a-In-Zn-O (cation ratio In:Zn = 2:1), In atom (bonded to 6 O; 3.66 Å from the defect) at interstitial H (charge -1; as H on metal; nearest metals Zn at 1.6 Å, Zn at 2.2 Å, Zn at 2.7 Å, In at 2.8 Å and Zn at 3.0 Å) by LAK on r2SCAN geometries (remark: such values missed their lab check, which had only other elements; a learned potential made the glass; usually not the lowest form at this charge; includes a lasting rearrangement of the glass) -> ¹¹⁵In quadrupolar coupling constant C_Q 162 MHz
amorphous multicomponent oxide with In, Ga and Zn cations in a mole ratio of 4:1:1, In atom (bonded to 5 O; 3.71 Å from the defect) at interstitial H (charge -1; as H on metal; nearest metals Zn at 1.6 Å, In at 1.9 Å, Ga at 2.8 Å, In at 2.9 Å and Ga at 3.0 Å) by HSE06 on r2SCAN geometries (remark: such values missed their lab check, which had only other elements; a learned potential made the glass; usually not the lowest form at this charge; includes a lasting rearrangement of the glass) -> ¹¹⁵In quadrupolar coupling constant C_Q -273 MHz
amorphous multicomponent oxide with In, Ga and Zn cations in a mole ratio of 2:1:1, In atom (bonded to 6 O; 3.60 Å from the defect) at an O vacancy (charge 0; the missing O was bonded to 1 In and 2 Ga; nearest metals Ga at 1.1 Å, Ga at 1.7 Å, In at 2.6 Å, In at 3.0 Å and Zn at 3.3 Å) by LAK on r2SCAN geometries (remark: such values missed their lab check, which had only other elements; a learned potential made the glass) -> ¹¹⁵In quadrupolar coupling constant C_Q -166 MHz
amorphous multicomponent oxide with In, Ga and Zn cations in a mole ratio of 3:1:1, In atom (bonded to 5 O; 2.65 Å from the defect) at an O vacancy (charge 0; the missing O was bonded to 3 In and 1 Zn; nearest metals In at 2.0 Å, In at 2.1 Å, Zn at 2.5 Å, In at 2.7 Å and Zn at 2.9 Å) by LAK on r2SCAN geometries (remark: such values missed their lab check, which had only other elements; a learned potential made the glass; it may ionize in a larger cell) -> ¹¹⁵In quadrupolar coupling constant C_Q -284 MHz
a-In-Zn-O (cation ratio In:Zn = 1:1), In atom (bonded to 5 O; 3.08 Å from the defect) at interstitial H (charge -1; as a hydroxyl; nearest metals Zn at 2.4 Å, Zn at 2.5 Å, Zn at 2.8 Å, Zn at 2.8 Å and Zn at 2.8 Å) by LAK on r2SCAN geometries (remark: such values missed their lab check, which had only other elements; a learned potential made the glass; it may ionize in a larger cell; metals trap two of the electrons, and in HSE06 such forms are almost never as stable as charge +1) -> ¹¹⁵In quadrupolar coupling constant C_Q -174 MHz
amorphous InGaZnO$_4$ generated with a cooling rate of 3 K/ps, In atom (bonded to 5 O; 3.53 Å from the defect) at interstitial H (charge -1; as H on metal; nearest metals In at 1.8 Å, Zn at 2.5 Å, Ga at 2.9 Å, In at 3.1 Å and Ga at 3.1 Å) by HSE06 on r2SCAN geometries (remark: such values missed their lab check, which had only other elements; a learned potential made the glass; usually not the lowest form at this charge; includes a lasting rearrangement of the glass) -> ¹¹⁵In quadrupolar coupling constant C_Q -274 MHz
In$_2$O$_3$ in the amorphous state, In atom (bonded to 5 O; 3.89 Å from the defect) at an O vacancy (charge +2; the missing O was bonded to 4 In; nearest metals In at 2.3 Å, In at 2.5 Å, In at 2.5 Å, In at 2.7 Å and In at 3.7 Å) by LAK on r2SCAN geometries (remark: such values missed their lab check, which had only other elements; a learned potential made the glass) -> ¹¹⁵In quadrupolar coupling constant C_Q -224 MHz
amorphous multicomponent oxide with In, Ga and Zn cations in a mole ratio of 3:2:1, In atom (bonded to 6 O at 2.06 to 2.41 Å) (the lower in coupling of 2 such), defect-free, quenched sample 4 by HSE06 on r2SCAN geometries (remark: such values missed their lab check, which had only other elements; a learned potential made the glass) -> ¹¹⁵In quadrupolar coupling constant C_Q -318 MHz
a-In-Zn-O (cation ratio In:Zn = 5:1), In atom (bonded to 5 O at 2.10 to 2.36 Å), defect-free, quenched sample 6 by DFT-r2SCAN (remark: such values missed their lab check, which had only other elements; a learned potential made the glass) -> ¹¹⁵In quadrupolar coupling constant C_Q -206 MHz, quadrupole asymmetry parameter η 0.14
a-In-Ga-O (cation ratio In:Ga = 3:1), In atom (bonded to 5 O and 1 H; to 7 O without the defect; 2.28 Å from the defect) at an O vacancy holding one H (charge +1; as H on metal; the missing O was bonded to 4 In; nearest metals In at 1.9 Å, In at 2.3 Å, In at 2.6 Å, In at 2.8 Å and In at 3.3 Å) by DFT-r2SCAN (remark: such values missed their lab check, which had only other elements; a learned potential made the glass) -> ¹¹⁵In quadrupolar coupling constant C_Q -127 MHz, quadrupole asymmetry parameter η 0.87
amorphous multicomponent oxide with In, Ga and Zn cations in a mole ratio of 1:1:2, In atom (bonded to 4 O at 2.03 to 2.21 Å), defect-free, quenched sample 8 by DFT-r2SCAN (remark: such values missed their lab check, which had only other elements; a learned potential made the glass) -> ¹¹⁵In quadrupolar coupling constant C_Q -374 MHz, quadrupole asymmetry parameter η 0.49
amorphous multicomponent oxide with In, Ga and Zn cations in a mole ratio of 5:1:3, In atom (bonded to 5 O; to 7 O without the defect; 3.69 Å from the defect) at interstitial H (charge -1; as a hydroxyl; nearest metals Ga at 2.3 Å, Zn at 2.4 Å, In at 2.7 Å, Zn at 2.8 Å and In at 2.9 Å) by LAK on r2SCAN geometries (remark: such values missed their lab check, which had only other elements; a learned potential made the glass; it may ionize in a larger cell; metals trap two of the electrons, and in HSE06 such forms are almost never as stable as charge +1; includes a lasting rearrangement of the glass) -> ¹¹⁵In quadrupolar coupling constant C_Q -197 MHz